Simulation summary

Crystal & Case & Functional & Remark & Result \\
\hline
pristine TiN(100) & reaction WF6 → WF5* + F* at a full inhibitor layer of acetic acid (bound by AcOH → C2H3O2* + ½ H2; 5.6 per nm²), in-plane cell area 1.78 nm² & rev-vdW-DF2//r2SCAN+rVV10 & not checked against measurements; from a constrained structure, not a true saddle; other bonds change too; the inhibitors move aside, over an unknown barrier & transition-state energy (relative to the separated reactants) 0.21 eV; shift of the transition-state energy by the inhibitor (inhibited less uninhibited surface, each at its best site) 2.57 eV \\
amorphous SiO$_2$ surface bearing 4.1 OH groups per nm² & reaction O-H* + Ru(EtCp)2 → O-Ru(EtCp)* + EtCpH (Ru(EtCp)2 = bis(ethylcyclopentadienyl)ruthenium) at a full inhibitor layer of trimethoxy(propyl)silane (bound by Si(nPr)(OMe)3 + H* → SiC5H13O2* + CH4O; 2.8 per nm²), in-plane cell area 1.45 nm² & optB88-vdW//r2SCAN+rVV10 & not checked against measurements; from a constrained structure, not a true saddle; one patch of a glass that a learned potential made; the slab has a lower form & transition-state energy (relative to the separated reactants) 5.92 eV; activation barrier (from the adsorbed state) 6.78 eV \\
amorphous HfO$_2$ surface bearing 6.7 OH groups per nm² & reaction O-H* + Hf(NEtMe)4 → O-Hf(NEtMe)3* + HNEtMe (Hf(NEtMe)4 = tetrakis(ethylmethylamido)hafnium) at a full inhibitor layer of trimethoxy(propyl)silane (bound by Si(nPr)(OMe)3 + H* → SiC5H13O2* + CH4O; 2.5 per nm²), less one molecule per cell,, in-plane cell area 1.19 nm² & HSE06-D3(BJ)//r2SCAN+rVV10 & not checked against measurements; one patch of a glass that a learned potential made & transition-state energy (relative to the separated reactants) 0.37 eV; shift of the transition-state energy by the inhibitor (inhibited less uninhibited surface, each at its best site) 2.56 eV; reaction energy (from the separated reactants to the adsorbed products) -0.73 eV; reaction energy (from the separated reactants to the separated products) -0.70 eV \\
clean molybdenum (110) surface & reaction MoCl5 → MoCl4* + Cl* at a full inhibitor layer of 3-hexyne (bound by hexyne → C6H9* + ½ H2; 3.3 per nm²), in-plane cell area 1.54 nm² & optB88-vdW//r2SCAN+rVV10 & not checked against measurements; the top may be a constrained point on the way into the layer & transition-state energy (relative to the separated reactants) -0.93 eV \\
amorphous Al$_2$O$_3$ surface bearing 7.2 OH groups per nm² & reaction O-H* + AlMe3 → O-AlMe2* + CH4 (AlMe3 = trimethylaluminium), in-plane cell area 1.11 nm² & rev-vdW-DF2//r2SCAN+rVV10 & r2SCAN+rVV10 missed its lab check on barriers; a lower path may exist; one patch of a glass that a learned potential made; the slab has a lower form & transition-state energy (relative to the separated reactants) -1.31 eV \\
Si$_{36}$O$_{75}$H$_6$ model of amorphous SiO$_2$ with a 1:6 OH-to-Si ratio & reaction Si-OH + H2 → Si-H + H2O of one molecule with one Si-OH bond, typical-bond average, N = 3 & r2SCAN on r2SCAN+rVV10 geometries & barely checked against measurements; the glass is a bond-switching model; probably about 0.2 eV too low, to judge by coupled cluster on molecules & transition-state energy (relative to the free gas and the empty glass) 2.41 eV; activation barrier (from the molecule's lowest state beside the bond) 2.31 eV \\
clean cobalt (0001) surface & reaction Ru(tmm)(CO)3 → Ru(tmm)(CO)2* + CO* (Ru(tmm)(CO)3 = tricarbonyl(trimethylenemethane)ruthenium), in-plane cell area 0.84 nm² & optB88-vdW//r2SCAN+rVV10 & r2SCAN+rVV10 missed its lab check on barriers & transition-state energy (relative to the separated reactants) -2.22 eV \\
amorphous TiO$_2$ surface bearing 4.1 OH groups per nm² & reaction O-H* + MoO2Cl2 → O-MoO2Cl* + HCl at a full inhibitor layer of acetic acid (bound by AcOH + OH* → C2H3O2* + H2O; 4.1 per nm²), less one molecule per cell,, in-plane cell area 1.46 nm² & optB88-vdW//r2SCAN+rVV10 & not checked against measurements; one patch of a glass that a learned potential made & transition-state energy (relative to the separated reactants) -0.30 eV; activation barrier (from the adsorbed state) 0.69 eV; shift of the transition-state energy by the inhibitor (inhibited less uninhibited surface, each at its best site) 0.48 eV; reaction energy (from the separated reactants to the adsorbed products) -0.78 eV; reaction energy (from the separated reactants to the separated products) -0.46 eV \\
amorphous Si3N4 with 4.3 NH2 and 4.3 NH per nm² & reaction N-H* + HfCp2Me2 → N-Hf(C5H5)2Me* + CH4 (HfCp2Me2 = bis(cyclopentadienyl)dimethylhafnium) at a full inhibitor layer of acetic acid (bound by AcOH + NH2* → C2H3O2* + NH3; 4.3 per nm²), less one molecule per cell,, 1.16 nm² cell & HSE06-D3(BJ)//r2SCAN+rVV10 & not checked against measurements; its edge-sharing tetrahedra may be unusually reactive; one patch of a glass that a learned potential made; the slab has a lower form & transition-state energy (relative to the separated reactants) 0.71 eV; activation barrier (from the adsorbed state) 1.65 eV; shift of the transition-state energy by the inhibitor (inhibited less uninhibited surface, each at its best site) 0.78 eV; reaction energy (from the separated reactants to the adsorbed products) -1.50 eV; reaction energy (from the separated reactants to the separated products) -1.33 eV \\
clean tungsten (110) surface & reaction Ru(tmm)(CO)3 → C7H5O3Ru* + H* (by C-H scission; Ru(tmm)(CO)3 = tricarbonyl(trimethylenemethane)ruthenium) at a full inhibitor layer of aniline (bound by aniline → C6H6N* + ½ H2; 2.0 per nm²), in-plane cell area 1.48 nm² & r2SCAN+rVV10 & not checked against measurements & transition-state energy (relative to the separated reactants) -1.34 eV; activation barrier (from the adsorbed state) 3.63 eV; shift of the transition-state energy by the inhibitor (inhibited less uninhibited surface, each at its best site) 4.44 eV \\
wurtzite CoO(0001) with 5.7 bridging OH per nm² (a model of cobalt's native oxide) & reaction pyridine → C5H4N* + H* (by C-H scission), 1.40 nm² cell & r2SCAN+rVV10 & this method missed its lab check on barriers; a lower path may exist; other bonds change too & transition-state energy (relative to the separated reactants) -0.18 eV \\
vitreous Na$_2$Si$_2$O$_5$ & reaction Si-O + H2O → Si-OH + H-O of one molecule with one Si-O bond, one reaction site chosen for a low transition state: 1.57 Å bond, attacked Si 4-fold coordinated by O, leaving O linked to 1 Si and 3 Na, making angles of 92°, 100° and 147° with the bond & r2SCAN+rVV10 & barely checked against measurements; a learned potential made the glass; other bonds change too; probably about 0.2 eV too low, to judge by coupled cluster on molecules; the search is unsure in glasses with a metal; the attacked bond doesn't fully break & transition-state energy (relative to the free gas and the empty glass) -0.06 eV \\
hydrogenated amorphous silicon, with 10% H (modelled as H12Si108) & reaction Si-H + H2 → Si-H + H2 of one molecule with one Si-H bond, at one 1.5 Å bond picked as typical, with the attacked Si bonded to H at 1.50, Si at 2.38, Si at 2.39 and Si at 2.41 Å, and the leaving H to 1 Si & r2SCAN+rVV10 & barely checked against measurements; a learned potential made the glass; other bonds change too; some cells of the glass have a lower form; probably about 0.2 eV too low, to judge by coupled cluster on molecules & transition-state energy (relative to the free gas and the empty glass) 2.47 eV \\
PSG with a cation fraction P/(P + Si) of 1/9 (model Si$_{32}$P$_4$O$_{74}$) & reaction P-O + H2 → P-H + H-O of one molecule with one P-O bond, at one 1.58 Å bond selected for low product energy, attacked P coordinated by 4 O, leaving O by 1 P and 1 Si, P–O–Si angle 147° & r2SCAN on r2SCAN+rVV10 geometries & barely checked against measurements; the glass is a bond-switching model; probably about 0.2 eV too low, to judge by coupled cluster on molecules; the highest of 2 saddles; the H passes by way of another atom; a higher saddle may lie on the way & transition-state energy (relative to the free gas and the empty glass) 2.20 eV; activation barrier (from the molecule's lowest state beside the bond) 2.14 eV \\
clean ruthenium (0001) surface & reaction [C2H5O]* + Hf(NEtMe)4 → NEtMe* + [C2H5O]Hf(NEtMe)3 (Hf(NEtMe)4 = tetrakis(ethylmethylamido)hafnium) at a full inhibitor layer of ethanol (bound by EtOH → C2H5O* + ½ H2; 5.7 per nm²), less one molecule per cell,, in-plane cell area 1.57 nm² & r2SCAN+rVV10 & not checked against measurements; an unconfirmed saddle; the top may be a constrained point on the way into the layer & transition-state energy (relative to the separated reactants) 0.66 eV; activation barrier (from the adsorbed state) 1.45 eV \\
vitreous Si$_2$N$_2$O & reaction Si-O + NH3 → Si-NH2 + H-O of one molecule with one Si-O bond, scission of a representative 1.61 Å bond, with 1 O and 3 N around the attacked silicon and 2 Si subtending 163° at the leaving oxygen & r2SCAN+rVV10 & barely checked against measurements; a learned potential made the glass; probably about 0.2 eV too low, to judge by coupled cluster on molecules; the highest of 2 saddles; a higher saddle may lie on the way & transition-state energy (relative to the free gas and the empty glass) 2.93 eV \\
amorphous InGaZnO$_4$ surface bearing 6.9 OH groups per nm² & reaction Hf(NMe2)4 → Hf(NMe2)3* + NMe2* (Hf(NMe2)4 = tetrakis(dimethylamido)hafnium), in-plane cell area 1.16 nm² & r2SCAN+rVV10 & this method missed its lab check on barriers; crowded by its periodic images; one patch of a glass that a learned potential made; the saddle may be that of another motion; the slab has a lower form & transition-state energy (relative to the separated reactants) -1.84 eV \\
vitreous Zr$_2$Al$_2$O$_7$ & reaction Al-O + NH3 → Al-NH2 + H-O of one molecule with one Al-O bond, lowest located in a site search for this bond type & r2SCAN+rVV10 & barely checked against measurements; a learned potential made the glass; probably about 0.2 eV too low, to judge by coupled cluster on molecules; the search is unsure in glasses with a metal; the attacked bond doesn't fully break & transition-state energy (relative to the free gas and the empty glass) 0.98 eV \\
Si$_{36}$N$_{22}$C$_{28}$H$_{54}$ model of a-SiCN:H at 39 at% H & reaction Si-CH3 + H2S → Si-SH + CH4 of one molecule with one Si-CH3 bond, one typical site, d(Si–C) = 1.85 Å, ∠Si–C–X = 110°, 111° and 111° to this bond, attacked Si coordination 1 H + 2 N + 1 C, leaving C coordination 3 H + 1 Si & r2SCAN+rVV10 & barely checked against measurements; the glass is a bond-switching model; probably about 0.2 eV too low, to judge by coupled cluster on molecules & transition-state energy (relative to the free gas and the empty glass) 2.05 eV; activation barrier (from the molecule's lowest state beside the bond) 2.52 eV \\
amorphous Ta$_2$O$_5$ surface bearing 4.7 OH groups per nm² & reaction O-H* + MoO2Cl2 → O-MoOCl2(OH)* at a full inhibitor layer of acetic acid (bound by AcOH + OH* → C2H3O2* + H2O; 3.9 per nm²), less one molecule per cell,, in-plane cell area 1.27 nm² & r2SCAN+rVV10 & not checked against measurements; from a constrained structure, not a true saddle; one patch of a glass that a learned potential made; the slab has a lower form & transition-state energy (relative to the separated reactants) -0.26 eV; activation barrier (from the adsorbed state) 1.57 eV; shift of the transition-state energy by the inhibitor (inhibited less uninhibited surface, each at its best site) 1.39 eV \\
hydroxylated m-ZrO$_2$(-111) surface (4.5 bridging OH/nm²) & reaction O-H* + Hf(NMe2)4 → O-Hf(NMe2)3* + HNMe2 (Hf(NMe2)4 = tetrakis(dimethylamido)hafnium) at a full inhibitor layer of acetic acid (bound by AcOH + OH* → C2H3O2* + H2O; 4.5 per nm²), less one molecule per cell,, in-plane cell area 1.33 nm² & rev-vdW-DF2//r2SCAN+rVV10 & not checked against measurements; from a constrained structure, not a true saddle & transition-state energy (relative to the separated reactants) -0.83 eV; shift of the transition-state energy by the inhibitor (inhibited less uninhibited surface, each at its best site) 1.05 eV \\
mono-H-terminated Si(111), one H per top-layer Si & etch step I(g) → I (on the site's own Ge), with the surface's Ge-I parted (the first reaction of I• near the Ge-Si back bond of (*Si)GeI3), 1.15 nm² slab cell & HSE06-D3(BJ)//r2SCAN+rVV10 with a CCSD(T) cluster correction & this method missed its lab check on barriers; a barrierless path may exist; another bond may react more easily; its electronic state is in doubt; semilocal DFT tends to lower or remove radicals' barriers; without the halogen atom's spin-orbit coupling & transition-state energy (relative to the separated reactants) 0.90 eV \\